First-principles data

Within PBEsol ΔSCF on r2SCAN+rVV10 geometries, a C atom (bonded to H, 2 C and Hf; one of 10 alike) of intact adsorbed HfCp2Me2 on Ru(0001) with a quarter monolayer of atomic oxygen adsorbed at hcp hollows in a (2×2) arrangement (adsorbed at an areal density of 0.99/nm²) (remark: not checked against measurements; at best metastable, as a reacted form is lower; the hole is probably overscreened in this small cell) is found to have a core-level C 1s binding-energy shift (relative to C bonded to H, 2 C and Hf in gaseous HfCp2Me2, after adding the adsorbate-free surface's work function) of 0.32 eV.
Within r2SCAN, an In atom (with a share of the trapped electrons; neighbours O at 2.19, 2.20, 2.27, 2.42 and 2.44 Å; nearest metal In at 2.97 Å; 2.66 Å from the defect) at interstitial H (charge -1; as a hydroxyl; nearest metals In at 2.5 Å, In at 2.7 Å, In at 2.7 Å, In at 2.7 Å and In at 2.8 Å) in amorphous ternary oxide containing indium and gallium in a mole ratio of 3 to 1 (remark: such values missed their lab check, which had only other elements; a learned potential made the glass; it may ionize in a larger cell; metals trap two of the electrons, and in HSE06 such forms are almost never as stable as charge +1) is found to have a nuclear quadrupole interaction constant C_Q(¹¹⁵In) of -207 MHz and an EFG tensor asymmetry of 0.36.
Within HSE06, O-site N in sapphire (Al$_{2}$O$_{3}$) (charge +2, spin 1/2, about C1 symmetry, nucleus: N with 1 O at 1.44 Å and 3 Al at 1.96 to 2.11 Å, part of the defect and with the most spin) is found to have a smallest-magnitude principal value of the ¹⁴N hyperfine tensor of -7.99 MHz, an intermediate-magnitude principal value of the ¹⁴N hyperfine tensor of -8.69 MHz, a principal ¹⁴N hyperfine coupling constant of largest magnitude of 110 MHz and a core spin-polarisation contribution to the ¹⁴N Fermi contact term of -39.2 MHz.
The reaction InMe3 → InMe2* + Me* (InMe3 = trimethylindium) at a full inhibitor layer of (dimethylamino)trimethylsilane (bound by SiMe3(NMe2) → SiC5H14N* + ½ H2; 2.0 per nm²) on bare Mo(110) (1.54 nm² cell) was studied in r2SCAN+rVV10 (remark: not checked against measurements; other bonds change too; the inhibitors move aside, over an unknown barrier), where its reaction energy from the separated reactants to the adsorbed products equals -2.09 eV.
Within r2SCAN+rVV10, (111)-oriented polar orthorhombic HfO$_{2}$ (space group Pca2_1) between short-circuited (0001)-oriented ruthenium electrodes (6 cation planes thick, hcp Ru strained to fit the film, abrupt single-domain model, polarization counted from cubic fluorite, at the interface that the polarization points away from) (remark: not checked against measurements) is found to have a distance between the film's outermost cation plane and the first electrode plane of 2.90 Å, a buckling of the interfacial electrode plane of 0.14 Å, an electrode Bader charge (half nearest the interface) of 1.31 e/nm², an average Bader charge of the film's outermost O atoms of -1.24 e and a maximum vertical offset Δz of the film's O from its outermost cations (positive toward the electrode) of 0.99 Å.
Within HSE06 on r2SCAN geometries, Sb-doped InGaZnO$_{4}$ (R3m, 11.1% of Ga sites substituted, 1.4×10²¹ cm⁻³) (layered Ga/Zn ordering, periodically repeated neutral impurities, r2SCAN lattice of the pure host crystal, spin-orbit coupling not included) (remark: not checked against measurements) is found to have a ΔE$_{V}$ on doping (host-core aligned) of 0.003 eV, a spectral weight retained by the valence band edge of 97 % and a Sb share of the VB edge of 0.2 %.
the reaction Pt(MeCp)(CH3)* → Pt(MeCp)* + CH3* on Si-terminated PtSi(011) (axes b < a < c) was studied in RPBE//rev-vdW-DF2, where its transition-state energy relative to the adsorbed reactant equals 0.19 eV.
Within HSE06, O-site As in B4 ZnO (charge +1, spin 1, about C1 symmetry, nucleus: O with 4 Zn at 1.92 to 1.99 Å, 3.31 Å from the atom with the most spin) is found to have an oxygen-17 hyperfine interaction tensor eigenvalue closest to zero of -3.62 MHz, a ¹⁷O HFC principal value A$_{ii}$ (second largest in magnitude) of -3.77 MHz, an oxygen-17 hyperfine interaction tensor eigenvalue farthest from zero of -16.0 MHz and a core-polarization contribution to the ¹⁷O isotropic hyperfine coupling constant of 3.35 MHz.
Within DD-PBE0, interstitial H in amorphous Ga-Zn oxide (Ga:Zn = 1:1) (162-atom sample no. 4, Fermi level at the conduction band minimum, against ½H2) (remark: a learned potential made the glass; not checked against measurements) is found to have a formation energy of the most favorable site in the +1 charge state of 0.10 eV and a defect formation energy at the lowest-energy site (q = -1, only the hydride counted for q = -1) of -0.42 eV.
Within r2SCAN, an O atom (bonded to 1 Ga and 2 Zn; 3.28 Å from the defect) at an O vacancy (charge 0; the missing O was bonded to 3 In and 1 Zn; nearest metals In at 1.5 Å, Zn at 1.8 Å, In at 2.3 Å, In at 2.9 Å and Zn at 3.3 Å) in a-InGaZnO (In:Ga:Zn = 5:1:6) (remark: not checked against measurements; a learned potential made the glass; with the core hole its sign may differ) is found to have an initial-state O 1s core-level binding energy shift relative to the O average in the defect-free film of 0.38 eV and a defect-induced initial-state shift in the O 1s binding energy of the same atom of 0.07 eV.
the H-transfer step from adsorbed WHCl$_{4}$ to the W(110) surface, WHCl$_{4}$* → WCl$_{4}$* + H* was studied in rev-vdW-DF2, where its transition-state W–H bond length for the bond being broken equals 2.42 Å, its magnitude of the TS imaginary frequency with the slab atoms held fixed equals 688 cm⁻¹, its Bader charge on the adsorbate in the transition state (net) equals -1.47 e and its ZPE correction to E$_{a}$,fwd equals -0.08 eV.
Within a collision-limit estimate on CCSD(T)//PBE0-D3(BJ), the gas-phase reaction AlCl2(OiPr) → AlCl2 + OiPr (remark: not checked against measurements) is found to have a log10 of an upper bound on the high-pressure rate constant in s⁻¹ at 200 °C of -34.0, a log10 of an upper bound on the high-pressure rate constant in s⁻¹ at 300 °C of -24.6 and a log10 of an upper bound on the high-pressure rate constant in s⁻¹ at 400 °C of -18.0.
The etch step (*C)3Si(OH) + HF(g) + HF(g) → (*C)2SiF(OH) + *CH + HF(g) (HF breaking the Si-C back bond, with a second HF as the proton's relay) on OH-covered 4H-SiC(0001) (one OH on each outermost Si) (supercell cross-section 0.98 nm²) was studied in rev-vdW-DF2//r2SCAN+rVV10 (remark: r2SCAN+rVV10 missed its lab check on barriers; on the hexagonally stacked one of this polytype's two terraces), where its activation energy E$_{a}$ with respect to the adsorbed reactant state equals 3.26 eV, its E$_{TS}$ (relative to separated reactants) equals 2.29 eV and its reverse barrier from the adsorbed products equals 1.11 eV.
N trapped at a vacancy in Pt (Fm-3m) (N next to 4 Pt, including the vacancy's formation, N taken from NH3 with release of H2) was studied in RPBE on rescaled r2SCAN geometries (remark: not checked against measurements; run without spin, though r2SCAN would give the crystal moments; a site further from the vacancy may bind it more), where its solution energy E$_{sol}$ excluding zero-point energy equals 3.57 eV and its solution energy including r2SCAN zero-point energy equals 3.18 eV.
gaseous Si(SiCl3)⁻ (triplet, anion of: (trichlorosilyl)silicon) was studied in ωB97X-D3(BJ), where its Si–Si separation equals 2.283 Å.
Within ωB97M-V//ωB97X-D3(BJ), the gas-phase dissociative electron attachment e⁻ + ZrPhCl3 → ZrCl3⁻ + Ph (remark: not checked against measurements; a ground state's spin is unsure) is found to have a 0 K thermochemical threshold energy of 1.99 eV.